Compound	Symmetry	Method	Remark	Mixing energy relative to MgCdZn$_{2}$S$_{4}$ and MgCdZn$_{2}$Te$_{4}$ in the Cm structure [meV/atom]
Zn$_{2}$CdMgTe$_{2}$S$_{2}$	Cm, No. 8	PBEsol+D3(BJ)	doubtful: it includes the strain energy of another functional's geometry	48.86